| crystal | symmetry | method | remark | formation energy [eV/atom] |
|---|---|---|---|---|
| tetragonal ScAsS | P4/nmm, tetragonal | PET-OMat-S (machine-learned potential) | - | -1.34 |
| trigonal Hf$_{2}$SnS$_{4}$Se$_{2}$ | P3m1, trigonal | r²SCAN+rVV10 | - | -1.37 |
| MnIr2Ge | Fm-3m | HSE06 | doubtful: it includes the strain energy of another functional's geometry | -0.45 |
| cubic Ru$_{6}$CoAu | Pm$\bar{3}$, cubic | r²SCAN-L | doubtful: it includes the strain energy of another functional's geometry | 0.52 |